DFT results

ordered Hf<sub>0.5</sub>Zr<sub>0.5</sub>O<sub>2</sub> in Pc, No. 7, La-Al pair (LaHf–AlHf), polar orthorhombic phase, Hf and Zr in alternate (001) planes, charge -1, spin 1/2, about C1 symmetry, nucleus: Zr with 7 O at 2.06 to 2.29 Å, 3.55 Å from the atom with the most spin by HSE (remark: this charge is never the stable one; the isotropic part is numerically unsure by about 3 MHz; the isotropic part lacks core polarization) => isotropic component of the ⁹¹Zr hyperfine tensor 3.77 MHz
monoclinic ZrO2 in P21/c, Pb on Zr's site, charge +1, spin 1/2, about C1 symmetry, nucleus: Zr with 7 O at 2.08 to 2.23 Å, 2.08 Å from the atom with the most spin by HSE (remark: the isotropic part is numerically unsure by about 3 MHz; the isotropic part lacks core polarization) => isotropic component of the ⁹¹Zr hyperfine tensor 12.1 MHz